First-principles data

Compound; Space group; Case; Method; Maximum first-shell Cl–neighbour separation r_max [Å]; Lattice strain Δd/d0 of the (001) planes [%]
La4Se3SCl4; Pm, #6; (001) plane strained biaxially by +1.2%; DFT-r2SCAN; 3.786; -0.921